## Cs2NaLuI6 (space group Fm-3m)
r2SCAN+rVV10 results
net magnetic moment: 0.00 μB per atom

## RhIn6 (space group Pmn21)
r2SCAN results
net magnetic moment: 0.00 μB per atom